Simulation summary

| crystal | functional | remark | thermal conductivity at room temperature from Allen-Feldman theory [W/m·K] |
|---|---|---|---|
| a-Se83Sb17 | r2SCAN+rVV10 | this method failed its lab check; its conductivities tend to be low | 0.124 |